B2S3 [P21/c] was studied in r²SCAN+rVV10, where its density equals 1.99 g/cm³, its energy above competing phases equals -15 meV/atom and its cohesive energy equals 4.85 eV/atom. In experiments on B2S3 (P21/c), the density is 1.93 g/cm³ (monoclinic). In experiments on B2S3 (phase not stated), the cohesive energy is 4.4 eV per atom (heats of formation).
The (31-1) surface of AgMgGaSe3 [Cm] was studied in DFT (r2SCAN), where its surface energy equals 0.42 J/m2.